{"compound": "K₂FeSe₂", "space_group": "Ibam, No. 72", "method": "r²SCAN+rVV10", "average Bader charge of K [e]": 0.79, "average Bader charge of Fe [e]": 0.85, "average Bader charge of Se [e]": -1.22}
{"compound": "Ba₄Ge₅Si₂", "space_group": "P2/m, No. 10", "method": "DFT (r2SCAN)", "real part of the dielectric function at 633 nm": 2.7, "imaginary permittivity ε″ at 633 nm": 15}
{"compound": "Zr4CoSn", "space_group": "P4/mcc", "method": "DFT (r2SCAN)", "maximum sphere-projected spin moment [μB]": 0.31}
{"compound": "Y₆Bi₃SbTe₂", "space_group": "C2/m, No. 12", "method": "r²SCAN+rVV10", "occupied Sb 5s band centre relative to E_F [eV]": -9.89, "Sb 5p PDOS per atom integrated over occupied states": 3.9, "occupied Sb 5p band centre relative to E_F [eV]": -2.99, "Te 5s PDOS per atom integrated over occupied states": 1.6, "occupied Te 5s band centre relative to E_F [eV]": -12.74, "Te 5p PDOS per atom integrated over occupied states": 4.6}
{"compound": "SrSi7N10", "space_group": "Pc", "method": "DFT (r2SCAN)", "K/μ": 1.59, "longitudinal wave velocity [km/s]": 9.56, "speed of sound (transverse waves) [km/s]": 5.59, "Debye-averaged speed of sound [km/s]": 6.20, "Debye temperature [K]": 811, "κ_ph,min [W/m-K]": 2.2}
{"compound": "Ti₄VN", "space_group": "Cmc2₁, No. 36", "method": "DFT (r2SCAN)", "mean Bader basin volume V_Bader of Ti [Å^3]": 13.5, "mean Bader basin volume V_Bader of V [Å^3]": 21.9, "mean Bader basin volume V_Bader of N [Å^3]": 11.6}
{"compound": "ordered Rb₀.₅Na₀.₅SH", "space_group": "I4/m, No. 87", "method": "r²SCAN shifted to the HSE06 gap", "real part of the refractive index at 589 nm with the electric field perpendicular to c": 1.81, "refractive index at 589 nm for light polarized along c": 1.76}
{"compound": "La2Ge5", "space_group": "Cmmm", "method": "DFT (r2SCAN)", "ρλ along the worst axis [×10⁻¹⁶ Ω m²]": 221}
{"compound": "Mg₈PdPt₂", "space_group": "Immm, No. 71", "method": "DFT (r2SCAN)", "CIELAB lightness L*": 83, "CIE a*": 13, "b* value": 5, "C*_ab": 14}
{"compound": "Mo₂CrIr₅", "space_group": "Amm2, No. 38", "method": "DFT (r2SCAN)", "enthalpy of formation [eV per atom]": -0.29}
{"compound": "ZrPd₈Sn₂", "space_group": "C2/m, No. 12", "method": "DFT (r2SCAN)", "plasma energy [eV]": 3.19, "RMS Fermi velocity [×10⁵ m/s]": 3.92, "ρ_0 × λ [×10⁻¹⁶ Ω m²]": 20.8, "minimum plasma energy ħω_p [eV]": 2.82, "max. plasma freq. [eV]": 3.53, "resistivity scaling figure of merit ρλ for the best axis [×10⁻¹⁶ Ω m²]": 16.8}
{"compound": "AlGeBr₅", "space_group": "Cc, No. 9", "method": "r²SCAN+rVV10", "average Bader charge of Al [e]": 2.35, "average Bader charge of Ge [e]": 1.02, "average Bader charge of Br [e]": -0.67}
{"compound": "LiAgZnF₆", "space_group": "P4₂nm, No. 102", "method": "r²SCAN shifted to the HSE06 gap", "real part of the refractive index at 589 nm with the electric field perpendicular to c": 2.11, "refractive index at 589 nm for light polarized along c": 2.02}
{"compound": "Mn₂Si₂O₇", "space_group": "C2/m, No. 12", "method": "r²SCAN+U", "mean Bader basin volume V_Bader of Mn [Å^3]": 8.9, "mean Bader basin volume V_Bader of Si [Å^3]": 2.7, "mean Bader basin volume V_Bader of O [Å^3]": 14.1}
{"compound": "RbSF₅", "space_group": "Pnma, No. 62", "method": "DFT (r2SCAN)", "CBM effective mass [mₑ]": 1.50}
{"compound": "TiCo₂Pd", "space_group": "P4/mmm, No. 123", "method": "DFT (r2SCAN)", "mean imaginary dielectric constant ε₂ due to interband transitions at wavelengths of 800 to 2500 nm": 24}
{"compound": "Cs2Hg2UBr6", "space_group": "C2/m", "method": "r²SCAN+rVV10", "centroid of the occupied U 5f PDOS (E_VBM = 0) [eV]": -0.75, "Br 4p PDOS per atom integrated over occupied states": 5.4, "centroid of the occupied Br 4p PDOS (E_VBM = 0) [eV]": -2.59}
{"compound": "FeNb3(PO4)6", "space_group": "R3", "method": "r²SCAN+U shifted to the HSE06 gap", "real part of the refractive index at 589 nm with the electric field perpendicular to c": 1.84, "refractive index at 589 nm for light polarized along c": 1.83}
{"compound": "Mg2Mn12P7", "space_group": "P-6", "method": "DFT (r2SCAN)", "density of states at the Fermi energy [per eV per atom]": 0.31}
{"compound": "KBe₂CrF₈", "space_group": "R3̄, No. 148", "method": "r²SCAN+U", "E_VBM − E_VBM(opposite spin) [eV]": 1.12, "CBM offset between the two spin channels [eV]": 0.82}
{"compound": "TiSnS₄", "space_group": "C2/m, No. 12", "method": "r²SCAN+rVV10", "modulus of rigidity [GPa]": 22.5, "modulus of elasticity [GPa]": 56.0, "Poisson's ratio (μ)": 0.24, "crystallographic density D_x [g cm⁻³]": 3.79, "bulk modulus of elasticity [GPa]": 26.7, "A^U": 4.8}
{"compound": "BaPdAs", "space_group": "I41md", "method": "r²SCAN+rVV10", "average Bader charge of Ba [e]": 1.30, "average Bader charge of Pd [e]": -0.51, "average Bader charge of As [e]": -0.79}
{"compound": "Cs₃NpSe₄", "space_group": "Cmmm, No. 65", "method": "r²SCAN+rVV10", "b-axis hole effective mass [mₑ]": 0.85, "m_h* along c [mₑ]": 1.4, "hole mass along the a-axis [mₑ]": 1.9}
{"compound": "Hf₂(PO₄)₂(SeO₄)", "space_group": "Cc, No. 9", "method": "hybrid DFT (HSE06)", "theoretical direct band gap [eV]": 5.59, "theoretical energy gap including spin-orbit interaction [eV]": 5.56, "theoretical E_g^dir (with SOC) [eV]": 5.58}